Task: estimate the rSCAN result for Na2MnSnBr6 (space group R3) (remark: doubtful: it includes the strain energy of another functional's geometry).
Answer: formation energy from the elements -1.4 eV atom⁻¹

Task: estimate the optB88-vdW result for SrPdZn4 (space group P-6m2, No. 187) (remark: doubtful: it includes the strain energy of another functional's geometry).
Answer: formation energy from the elements -0.4 eV atom⁻¹

Task: estimate the SOGGA result for Li2BaAsP (space group I4mm, No. 107).
Answer: formation energy from the elements -0.8 eV atom⁻¹

Q: What does TM give for CuHg2BSe4 (space group I-4)?
A: The formation energy from the elements is -0.1 eV atom⁻¹.

Task: estimate the r2SCAN+rVV10 result for NaIn2I3 (space group Immm).
Answer: formation energy from the elements -1.0 eV atom⁻¹

Q: What does LDA give for HfTiSn (space group I4mm)?
A: The formation energy from the elements is -0.4 eV atom⁻¹.

Task: estimate the r2SCAN result for Rb2PdClF2Br (space group Amm2).
Answer: formation energy from the elements -2.0 eV atom⁻¹

Task: estimate the LDA result for Ta4CoSi (space group I422, No. 97).
Answer: formation energy from the elements -0.5 eV atom⁻¹